compound; space group; theory; net magnetization [μB per atom]
LaNiH₄; Cmcm; r2SCAN; 0.00